Computed values

Formula & Space group & Theory & Remark & Enthalpy of mixing ΔH_mix from the Pm-3m end members Ca₃GaO and Ba₃GaO [meV/atom] \\
\hline
Ba5CaGa2O2 & I4/mmm & HSE06 hybrid DFT & doubtful: the cell and its end members may not have kept one structure & 14.40 \\